DFT results

When the removal of one surface atom as GeI(g) on H-terminated Ge(111) surface, one H atop each top Ge atom, after I substitution of 2.4 H nm⁻² (cell area 1.25 nm²) is calculated with HSE06//r2SCAN+rVV10 (remark: not checked against measurements; an upper bound), the energy of removal at the most favourable site found, using surface ligands where any are needed is 4.84 eV.

When the removal of one surface atom as SiBr2(g) on Si(100)-(2×1), with one H on each dimer atom, after replacing 6.8 H per nm² by Br (1.18 nm² cell) is calculated with rev-vdW-DF2//r2SCAN+rVV10 (remark: not checked against measurements; an upper bound), the energy of removal at the most favourable site found, using surface ligands where any are needed is 4.81 eV.

We ran rev-vdW-DF2//r2SCAN+rVV10 on the removal of one surface atom as AlF3(g) on initially bare Al(100), after adsorbing 6.3 F per nm² (1.27 nm² cell) (remark: not checked against measurements; a rebuilt layer, which a real surface needn't reach; an upper bound) and found that its energy of removal at the most favourable site found, using surface ligands where any are needed is 1.94 eV.

When the removal of one surface atom as H2O(g) on m-HfO2(-111), initially bare, θ(HCl) = 5.3 nm⁻² (cell area 1.31 nm²) is calculated with r2SCAN+rVV10 (remark: not checked against measurements; a rebuilt layer, which a real surface needn't reach; an upper bound), the energy of removal at the most favourable site found, using surface ligands where any are needed is 1.27 eV.

When the removal of one surface atom as PtCl2(g) on clean Pt(110) surface after uptake of 4.6 Cl atoms/nm² (cell area 0.87 nm²) is calculated with rev-vdW-DF2//r2SCAN+rVV10 (remark: not checked against measurements; an upper bound; its electronic state is in doubt; r2SCAN+rVV10's magnetism here may be an artefact), the energy of removal at the most favourable site found, using surface ligands where any are needed is 4.98 eV.

We ran RPBE//r2SCAN+rVV10 on the removal of one surface atom as Pd(g) on Pd(111) at zero adsorbate coverage (cell area 0.79 nm²) (remark: not checked against measurements; an upper bound; its electronic state is in doubt; r2SCAN+rVV10's magnetism here may be an artefact) and found that its energy of removal at the most favourable site found, using surface ligands where any are needed is 3.90 eV.

When the removal of one surface atom as NiBr2(g) on initially bare NiSi(010) surface (Pnma, shortest axis b) at an adsorbed Br coverage of 10.6 nm⁻² (cell area 1.13 nm²) is calculated with r2SCAN+rVV10 (remark: not checked against measurements; a rebuilt layer, which a real surface needn't reach; an upper bound; the starting surface has a lower form), the energy of removal at the most favourable site found, using surface ligands where any are needed is 3.97 eV.

When the removal of one surface atom as GaBr3(g) on originally adsorbate-free amorphous InGaZnO4 following oxygen-to-bromine exchange (6.0 O removed per nm², 2 Br added per O removed) (cell area 1.16 nm²) is calculated with r2SCAN+rVV10 (remark: not checked against measurements; a rebuilt layer, which a real surface needn't reach; an upper bound; one patch of a glass that a learned potential made), the energy of removal at the most favourable site found, using surface ligands where any are needed is 2.74 eV.

We ran HSE06//r2SCAN+rVV10 on the removal of one surface atom as AsCl3(g) on bare GaAs(110) following chlorine adsorption, 5.9 × 10¹⁴ cm⁻² Cl added (cell area 1.35 nm²) (remark: not checked against measurements; a rebuilt layer, which a real surface needn't reach; an upper bound) and found that its energy of removal at the most favourable site found, using surface ligands where any are needed is 4.63 eV.

We ran HSE06//r2SCAN+rVV10 on the removal of one surface atom as GaF3(g) on GaN(0001), with OH on three in four of the top Ga atoms and H2O on the rest, after adsorbing 7.6 HF per nm² (1.05 nm² cell) (remark: not checked against measurements; a rebuilt layer, which a real surface needn't reach; an upper bound; the polar slab has an unscreened field; the starting surface has a lower form) and found that its energy of removal at the most favourable site found, using surface ligands where any are needed is 2.78 eV.

We ran HSE06//r2SCAN+rVV10 on the removal of one surface atom as SiF4(g) on 4H-SiC(0001), with one H on each top Si atom, after adsorbing 6.1 HF per nm² (cell area 0.98 nm²) (remark: not checked against measurements; a rebuilt layer, which a real surface needn't reach; an upper bound; on the hexagonally stacked one of this polytype's two terraces) and found that its energy of removal at the most favourable site found, using surface ligands where any are needed is 3.00 eV.

When the removal of one surface atom as H2O(g) on fluorinated TiO2(110) (rutile, rearranged, with terminal F and μ-F) + 3.5 adsorbed HF per nm² (cell area 1.15 nm²) is calculated with r2SCAN+rVV10 (remark: not checked against measurements; a rebuilt layer, which a real surface needn't reach; an upper bound; sensitive to the slab's thickness), the energy of removal at the most favourable site found, using surface ligands where any are needed is 1.31 eV.

When the removal of one surface atom as GeF4(g) on Si0.5Ge0.5(100)-(2×1), with one H on each dimer atom, after adsorbing 3.3 HF per nm² (1.23 nm² cell) is calculated with r2SCAN+rVV10 (remark: not checked against measurements; a rebuilt layer, which a real surface needn't reach; an upper bound; one random arrangement of the alloy), the energy of removal at the most favourable site found, using surface ligands where any are needed is 6.31 eV.

When the removal of one surface atom as CuBr2(g) on clean Cu(111) surface after uptake of 4.6 Br atoms/nm² (cell area 0.66 nm²) is calculated with r2SCAN+rVV10 (remark: not checked against measurements; an upper bound), the energy of removal at the most favourable site found, using surface ligands where any are needed is 5.40 eV.

We ran HSE06//r2SCAN+rVV10 on the removal of one surface atom as SiF4(g) on restructured a-SiO2 with F after substituting 2 F for each of 1.4 O atoms per nm² (cell area 1.45 nm²) (remark: not checked against measurements; an upper bound; one patch of a glass that a learned potential made) and found that its energy of removal at the most favourable site found, using surface ligands where any are needed is 6.51 eV.

We ran rev-vdW-DF2//r2SCAN+rVV10 on the removal of one surface atom as InF3(g) on fluorinated bixbyite In2O3(111) with 3.4 bridging F per nm², after 0.6 O per nm² were each swapped for 2 F (cell area 1.78 nm²) (remark: not checked against measurements; an upper bound) and found that its energy of removal at the most favourable site found, using surface ligands where any are needed is 6.53 eV.